Relaxed structures from a DFT study of C on P's site at the P core of the 30° Shockley partial in InP (F-43m)

They can include metastable forms and reference structures, such as a clean host or a free molecule. Learned potentials proposed many of the starting structures, and made any amorphous part.

The defect in the dipole's cell (CIn288P287, charge -1), relaxed in r2SCAN:
576
Lattice="22.3452 -20.4671 0.9988 21.172 20.4671 -0.9253 0 0 16.707" pbc="T T T"
P 13.007 9.789 -0.406
In 27.559 7.241 -0.256
P 27.54 9.799 -0.256
In 15.436 10.63 -0.275
In 29.936 10.707 -0.34
P 17.888 6.373 -0.227
P 25.151 6.382 -0.196
In 20.307 7.219 -0.192
P 20.284 9.777 -0.206
In 22.7 10.626 -0.202
P 15.47 13.193 -0.248
P 22.703 13.183 -0.161
In 17.895 14.043 -0.171
In 25.113 14.034 -0.196
In 25.218 3.825 -0.136
P 17.973 16.601 -0.076
P 25.149 16.588 -0.112
In 20.4 17.468 -0.055
In 15.804 0.394 0.035
In 22.931 0.413 0.023
P 13.488 -0.572 0.139
In 27.992 -2.978 0.234
In 13.224 -3.176 0.325
P 30.53 -7.228 0.392
P 32.977 -3.739 0.369
In 32.95 -6.319 0.484
In 11.185 -6.203 0.488
C 11.193 -4.02 0.478
P 8.8 -7.223 0.622
In 6.382 -3.033 0.743
In 35.419 -2.924 0.85
P 6.403 -0.46 0.874
In 4.079 0.461 0.995
P 42.967 -0.44 1.101
In 40.573 0.425 1.169
P 4.414 2.999 1.247
P 35.62 -0.392 1.28
In 6.871 3.817 1.308
P 6.926 6.38 1.423
In 35.924 3.895 1.519
P 9.992 -0.688 1.628
P 35.965 6.446 1.557
In 9.362 7.202 1.617
P 11.89 2.911 1.718
P 33.52 3.131 1.689
In 31.146 7.303 1.701
P 31.13 9.846 1.729
In 11.796 10.673 1.664
In 14.296 3.816 1.842
P 14.244 6.378 1.762
P 28.764 6.393 1.826
P 16.655 9.784 1.824
In 26.32 10.632 1.836
In 28.825 3.833 1.887
P 21.524 6.374 1.903
In 16.667 7.224 1.85
In 23.937 7.224 1.892
P 23.91 9.78 1.882
In 19.076 10.631 1.881
P 19.096 13.191 1.921
P 26.316 13.185 1.876
In 21.513 14.044 1.936
P 31.263 -0.451 1.978
P 19.176 2.97 1.952
P 26.426 2.971 1.956
In 21.589 3.818 1.967
P 21.578 16.602 2.03
In 23.995 17.463 2
P 24.17 -0.442 2.108
In 12.242 0.389 2.125
In 19.327 0.418 2.132
In 26.571 0.417 2.07
In 10.127 -3.243 2.245
P 16.929 -0.433 2.184
P 19.531 -17.482 2.299
In 21.939 -16.62 2.251
P 22.006 -14.061 2.337
In 24.423 -13.212 2.343
In 21.987 -6.393 2.34
P 21.918 -3.837 2.262
In 17.035 -2.989 2.279
In 24.332 -2.993 2.27
In 33.508 0.664 2.332
In 17.197 -13.187 2.398
P 24.445 -10.652 2.373
P 17.198 -10.635 2.427
In 19.605 -9.791 2.378
In 26.866 -9.809 2.418
P 19.577 -7.237 2.359
P 26.856 -7.249 2.386
P 14.642 -3.848 2.375
P 29.231 -3.837 2.356
In 31.651 -2.949 2.393
In 12.358 -9.757 2.544
In 14.73 -6.395 2.459
In 29.277 -6.395 2.46
P 31.728 -10.687 2.562
P 12.323 -7.21 2.56
P 34.165 -7.217 2.6
In 7.544 -6.419 2.697
In 36.601 -6.397 2.828
P 7.655 -3.878 2.752
In 7.864 0.391 2.795
P 36.662 -3.837 2.92
In 39.111 -3.007 3.019
P 2.981 -0.442 3.101
P 39.372 -0.457 3.238
In 0.595 0.433 3.162
In 36.981 0.378 3.351
P 8.143 2.908 3.378
P 37.097 2.964 3.571
In 10.593 3.716 3.743
P 10.586 6.305 3.728
In 34.767 7.293 3.657
In 32.379 3.994 3.804
P 32.342 6.522 3.793
In 13.001 7.21 3.833
P 13.007 9.786 3.772
In 29.928 10.671 3.83
In 27.557 7.241 3.916
P 27.527 9.794 3.918
In 15.433 10.637 3.902
P 15.458 13.201 3.929
P 15.522 2.966 3.97
P 30.034 2.971 3.962
In 17.947 3.813 4.026
In 25.214 3.822 4.037
P 17.887 6.372 3.951
P 25.151 6.379 3.978
In 20.307 7.221 3.986
P 20.29 9.781 3.969
In 22.706 10.635 3.974
P 22.724 13.195 4.013
In 17.885 14.043 4.011
In 25.137 14.054 3.975
In 30.12 0.391 4.105
P 22.811 2.968 4.062
P 17.951 16.601 4.114
P 25.227 16.616 4.051
In 20.375 17.463 4.127
P 27.729 -0.45 4.196
P 20.572 -0.44 4.205
In 15.645 0.415 4.237
In 22.966 0.416 4.187
P 23.134 -17.475 4.338
In 25.558 -16.617 4.342
In 20.692 -2.993 4.34
In 18.317 -16.626 4.396
P 25.631 -14.058 4.436
In 20.795 -13.208 4.431
P 23.204 -7.243 4.436
In 18.366 -6.39 4.448
P 18.287 -3.838 4.362
P 25.558 -3.846 4.378
In 27.978 -2.993 4.419
P 13.215 -0.449 4.365
P 18.387 -14.063 4.474
In 28.057 -13.214 4.501
P 20.81 -10.648 4.464
P 28.092 -10.65 4.518
In 15.992 -9.795 4.526
In 23.224 -9.801 4.458
P 15.969 -7.247 4.52
In 25.624 -6.403 4.462
P 32.991 -3.727 4.543
In 13.463 -3.012 4.475
P 13.585 -10.629 4.601
In 30.52 -9.797 4.63
P 30.534 -7.222 4.568
P 11.043 -3.77 4.626
In 11.128 -6.349 4.661
In 32.954 -6.311 4.659
P 8.738 -7.25 4.787
In 6.491 -3.012 4.87
In 35.46 -2.966 5.021
P 6.751 -0.445 4.99
In 4.31 0.419 5.132
In 33.594 0.657 5.13
P 42.886 -0.443 5.292
In 40.497 0.429 5.373
P 4.452 2.977 5.412
P 35.841 -0.467 5.484
In 6.893 3.806 5.458
P 6.936 6.373 5.584
In 35.949 3.906 5.675
P 35.97 6.455 5.734
In 9.367 7.203 5.785
In 11.796 10.675 5.839
P 11.841 2.883 5.925
P 33.563 3.108 5.862
P 14.23 6.359 5.945
In 31.138 7.303 5.901
P 31.127 9.843 5.911
In 14.271 3.792 6.032
In 28.812 3.833 6.029
P 28.756 6.391 6
In 16.657 7.216 6.026
P 16.652 9.778 5.997
In 26.314 10.623 6.015
P 19.188 2.974 6.127
P 26.415 2.969 6.13
In 21.599 3.819 6.143
P 21.527 6.375 6.079
In 23.939 7.221 6.066
P 23.905 9.777 6.059
In 19.075 10.627 6.055
P 19.101 13.187 6.092
P 26.305 13.176 6.058
In 21.518 14.045 6.106
In 24.01 17.474 6.148
P 31.469 -0.38 6.18
P 21.593 16.604 6.19
P 16.963 -0.439 6.282
P 24.142 -0.447 6.301
In 19.355 0.422 6.268
In 26.533 0.415 6.271
In 21.924 -16.616 6.431
P 21.91 -3.838 6.444
In 24.325 -2.997 6.45
P 19.513 -17.479 6.477
P 22 -14.057 6.515
In 24.415 -13.201 6.52
P 24.445 -10.642 6.55
P 19.575 -7.234 6.542
In 21.986 -6.394 6.521
P 14.705 -3.859 6.542
P 29.256 -3.814 6.53
In 17.093 -2.993 6.454
In 17.203 -13.186 6.575
P 17.198 -10.633 6.611
In 19.605 -9.79 6.557
In 26.868 -9.799 6.597
P 26.865 -7.237 6.562
In 14.754 -6.412 6.608
In 29.289 -6.378 6.636
In 31.68 -2.904 6.569
In 12.106 0.392 6.558
P 31.73 -10.687 6.736
In 12.374 -9.819 6.7
P 12.356 -7.274 6.698
P 34.163 -7.217 6.777
In 7.539 -6.453 6.897
In 9.943 -3.113 6.88
In 36.598 -6.4 7.018
P 7.539 -3.907 6.99
P 36.651 -3.842 7.128
In 39.092 -2.991 7.209
P 3.015 -0.428 7.186
In 7.693 0.437 7.225
In 0.619 0.433 7.277
P 39.312 -0.438 7.463
In 36.92 0.461 7.606
P 8.095 2.96 7.58
P 9.939 -0.641 7.739
P 37.095 3.018 7.762
In 34.759 7.287 7.842
In 10.565 3.739 7.943
P 10.577 6.321 7.907
P 13.008 9.791 7.948
In 32.363 3.907 7.953
P 32.35 6.459 7.962
In 12.997 7.216 8.011
In 29.912 10.646 8.013
P 15.553 2.973 8.143
P 29.997 3.001 8.128
P 17.895 6.388 8.126
In 27.55 7.22 8.098
P 20.287 9.783 8.147
P 27.515 9.776 8.097
In 15.437 10.632 8.079
P 15.471 13.195 8.105
In 30.174 0.454 8.21
P 22.809 2.966 8.244
In 17.965 3.834 8.198
In 25.216 3.818 8.218
P 25.142 6.373 8.158
In 20.314 7.227 8.162
In 22.702 10.63 8.152
P 22.706 13.186 8.192
In 17.897 14.044 8.183
In 25.116 14.035 8.156
P 25.144 16.591 8.239
P 27.78 -0.435 8.343
P 17.977 16.603 8.277
In 20.406 17.468 8.298
P 20.529 -0.434 8.394
In 15.855 0.437 8.39
In 22.933 0.412 8.377
P 23.142 -17.476 8.502
In 25.567 -16.618 8.498
In 20.693 -2.987 8.526
P 13.52 -0.483 8.495
In 18.329 -16.616 8.584
P 25.634 -14.059 8.6
In 20.797 -13.203 8.612
P 20.814 -10.644 8.642
In 23.228 -9.797 8.637
P 23.211 -7.239 8.613
In 18.358 -6.389 8.631
In 25.629 -6.395 8.638
P 18.287 -3.833 8.563
P 25.567 -3.838 8.553
In 27.989 -2.98 8.588
P 18.389 -14.056 8.655
In 28.064 -13.226 8.667
P 28.093 -10.658 8.691
In 15.981 -9.793 8.707
P 15.953 -7.238 8.704
P 30.529 -7.227 8.745
P 32.976 -3.739 8.722
In 13.546 -3.041 8.655
P 13.571 -10.626 8.801
In 30.519 -9.802 8.805
In 11.179 -6.564 8.839
In 32.95 -6.319 8.837
P 11.221 -4.048 8.843
P 8.739 -7.282 8.974
In 6.365 -3.01 9.087
In 35.419 -2.924 9.203
P 6.403 -0.445 9.223
In 4.07 0.464 9.347
P 42.969 -0.439 9.454
In 40.574 0.425 9.522
P 35.62 -0.391 9.634
P 4.412 3.001 9.6
In 6.865 3.827 9.66
P 6.924 6.387 9.775
In 35.923 3.897 9.876
P 35.962 6.449 9.92
P 9.982 -0.651 9.983
P 33.519 3.132 10.044
In 9.362 7.204 9.971
In 11.797 10.674 10.018
P 11.892 2.916 10.073
P 14.244 6.382 10.117
In 31.145 7.292 10.058
P 31.13 9.836 10.087
In 14.3 3.822 10.2
In 28.824 3.827 10.242
P 28.761 6.386 10.181
In 16.669 7.227 10.205
In 23.937 7.223 10.247
P 16.656 9.787 10.178
P 23.906 9.779 10.237
In 19.078 10.634 10.235
In 26.316 10.628 10.194
P 26.312 13.183 10.23
P 31.263 -0.451 10.332
P 19.18 2.974 10.307
P 26.425 2.969 10.311
In 21.593 3.82 10.322
P 21.524 6.376 10.257
P 19.098 13.193 10.274
In 21.516 14.045 10.291
In 26.57 0.414 10.425
P 21.585 16.603 10.386
In 24.003 17.465 10.362
P 16.94 -0.429 10.542
P 24.169 -0.443 10.464
In 12.247 0.401 10.504
In 19.338 0.423 10.489
In 21.939 -16.62 10.604
P 21.915 -3.836 10.624
In 24.33 -2.994 10.626
P 19.531 -17.482 10.652
P 22.006 -14.061 10.69
In 24.422 -13.212 10.696
P 24.444 -10.652 10.726
In 19.604 -9.791 10.733
P 19.578 -7.235 10.716
P 26.855 -7.248 10.739
In 21.989 -6.392 10.695
P 29.229 -3.837 10.709
In 17.092 -2.985 10.66
In 31.65 -2.948 10.746
In 33.508 0.665 10.687
In 17.196 -13.188 10.755
P 17.196 -10.635 10.786
In 26.866 -9.809 10.771
In 14.748 -6.403 10.806
In 29.277 -6.395 10.814
P 14.701 -3.848 10.773
P 31.729 -10.685 10.915
In 12.375 -9.812 10.925
In 9.98 -3.114 10.858
P 12.354 -7.266 10.965
P 34.165 -7.217 10.954
In 7.544 -6.438 11.078
P 7.57 -3.887 11.128
In 36.601 -6.397 11.181
In 7.837 0.42 11.156
P 36.664 -3.837 11.273
In 39.114 -3.007 11.371
P 2.983 -0.44 11.456
In 0.595 0.433 11.516
P 39.373 -0.457 11.592
In 36.981 0.379 11.704
P 8.139 2.925 11.731
P 37.097 2.963 11.926
In 34.767 7.294 12.028
In 10.597 3.718 12.105
P 10.586 6.307 12.082
P 13.007 9.786 12.126
In 32.379 3.994 12.161
P 32.342 6.522 12.152
In 13.002 7.21 12.189
In 29.928 10.671 12.188
P 15.521 2.964 12.325
P 30.035 2.971 12.318
P 17.887 6.372 12.305
P 25.151 6.379 12.333
In 20.307 7.221 12.341
In 27.557 7.241 12.271
P 20.29 9.78 12.324
P 27.527 9.794 12.273
In 15.433 10.637 12.257
In 22.706 10.635 12.33
P 15.459 13.201 12.283
In 25.138 14.054 12.336
P 22.811 2.968 12.418
In 17.946 3.812 12.381
In 25.214 3.822 12.391
P 22.724 13.195 12.368
In 17.886 14.043 12.365
P 25.226 16.616 12.421
In 22.966 0.416 12.543
In 30.12 0.391 12.46
P 17.952 16.601 12.467
In 20.377 17.463 12.481
P 27.73 -0.45 12.551
P 20.573 -0.44 12.564
In 15.642 0.414 12.594
P 23.134 -17.475 12.691
In 25.557 -16.615 12.696
P 25.559 -3.846 12.733
In 20.694 -2.993 12.709
P 13.211 -0.45 12.729
In 18.318 -16.626 12.751
P 18.387 -14.063 12.829
P 25.631 -14.057 12.789
In 20.795 -13.208 12.785
P 20.811 -10.648 12.818
In 23.225 -9.801 12.812
P 23.205 -7.243 12.792
In 18.368 -6.39 12.808
In 25.624 -6.403 12.817
P 18.289 -3.837 12.756
In 27.979 -2.993 12.773
In 28.057 -13.214 12.857
P 28.092 -10.649 12.872
In 15.991 -9.791 12.886
P 15.969 -7.243 12.879
P 30.533 -7.222 12.921
P 32.991 -3.727 12.896
In 13.463 -3.012 12.853
P 13.587 -10.628 12.999
In 30.52 -9.796 12.983
In 11.129 -6.348 13.037
In 32.954 -6.311 13.012
P 11.047 -3.767 13.091
P 8.739 -7.249 13.159
In 6.488 -3.007 13.282
P 6.747 -0.441 13.35
In 35.46 -2.967 13.374
In 4.306 0.421 13.492
In 33.594 0.657 13.485
P 42.888 -0.443 13.646
In 40.498 0.428 13.726
P 35.841 -0.468 13.837
P 4.45 2.979 13.767
In 6.893 3.804 13.823
P 6.936 6.371 13.94
In 35.951 3.904 14.032
P 35.974 6.452 14.097
In 9.367 7.203 14.141
P 33.564 3.108 14.217
In 11.796 10.674 14.193
P 11.839 2.871 14.279
P 14.229 6.353 14.299
In 31.14 7.316 14.258
P 31.129 9.856 14.27
In 14.265 3.784 14.389
In 28.813 3.839 14.384
P 21.526 6.373 14.433
P 28.759 6.398 14.355
In 16.655 7.212 14.381
In 23.938 7.221 14.421
P 16.65 9.775 14.351
P 23.907 9.776 14.414
In 19.073 10.625 14.41
In 26.318 10.624 14.374
P 19.099 13.185 14.446
P 26.305 13.175 14.414
P 31.469 -0.379 14.534
P 19.183 2.969 14.482
P 26.417 2.972 14.484
In 21.594 3.817 14.498
In 21.516 14.044 14.461
P 21.588 16.603 14.547
In 24.006 17.472 14.513
P 16.952 -0.444 14.638
In 19.344 0.416 14.625
In 26.534 0.418 14.625
P 24.144 -0.446 14.656
P 19.514 -17.48 14.83
In 21.925 -16.617 14.784
P 21.915 -3.839 14.806
In 17.036 -2.999 14.833
In 24.328 -2.996 14.807
P 22.001 -14.058 14.868
In 17.204 -13.183 14.931
In 24.416 -13.201 14.875
P 24.446 -10.643 14.903
In 19.606 -9.79 14.912
P 19.575 -7.235 14.901
P 26.866 -7.237 14.916
In 21.985 -6.394 14.877
P 29.258 -3.814 14.883
In 31.681 -2.904 14.922
In 12.089 0.378 14.937
P 17.199 -10.631 14.969
In 26.869 -9.799 14.952
In 14.735 -6.392 14.955
In 29.29 -6.377 14.99
P 14.641 -3.845 14.954
P 31.73 -10.687 15.089
In 12.36 -9.757 15.081
P 12.332 -7.212 15.103
P 34.162 -7.217 15.13
In 7.535 -6.443 15.28
In 36.598 -6.4 15.371
P 7.591 -3.903 15.366
P 36.65 -3.843 15.481
In 10.065 -3.236 15.479
P 3.013 -0.43 15.544
In 39.092 -2.992 15.561
In 0.619 0.433 15.633
In 7.707 0.413 15.588
P 39.313 -0.44 15.816
P 8.098 2.946 15.936
In 36.921 0.457 15.959
P 9.94 -0.677 16.096
P 37.099 3.013 16.115
In 34.757 7.3 16.195
In 10.564 3.734 16.295
In 32.364 3.912 16.307
P 10.576 6.318 16.26
P 32.352 6.464 16.315
In 12.996 7.214 16.364
P 15.537 2.944 16.497
P 29.998 3.004 16.482
In 30.175 0.457 16.564
P 22.811 2.969 16.598
In 17.947 3.816 16.551
P 20.527 -0.434 16.747
P 27.782 -0.433 16.697
P 23.142 -17.476 16.856
In 18.33 -16.616 16.937
In 25.567 -16.619 16.855
P 18.277 -3.834 16.916
P 25.572 -3.838 16.907
In 20.682 -2.987 16.879
P 18.392 -14.057 17.008
P 25.634 -14.06 16.954
In 20.799 -13.204 16.965
In 28.065 -13.228 17.024
P 28.093 -10.66 17.046
P 20.817 -10.646 16.995
In 23.23 -9.798 16.991
P 23.213 -7.241 16.967
In 18.344 -6.39 16.984
In 25.631 -6.395 16.992
In 15.978 -9.779 17.06
P 15.939 -7.228 17.056
P 13.569 -10.613 17.154
In 30.518 -9.803 17.158
